According to r2SCAN on r2SCAN+rVV10 geometries, a surface O atom (bonded to H and Si, and to Zr of the adsorbate; donating an H bond to O; 1.3 Å below the adsorbate-free surface's top heavy atom; one of 2 alike) beside intact adsorbed ZrCl4 on amorphous SiO2 with 4.1 OH per nm² (coverage 0.69 per nm²) (remark: one small patch, and a learned potential made the glass; the surface is metastable, as it has a lower form) has an initial-state Bader charge of O (no core hole) of -1.47 e, a Bader charge on core-ionised O, counting the hole's positive charge of -0.89 e and a peak-to-peak variation of the initial-state oxygen 1s shift among like atoms of 0.20 eV.
According to PBEsol, AlN:Mg,Si (25 and 25 cat%, respectively), layered hexagonal structure with the layers fixed flat (stress-free, one quasi-random Al24Mg12Si12N48 cell) (remark: not checked against measurements) has an energy relative to the wurtzite-type (B4) structure of 227.5 meV per formula unit.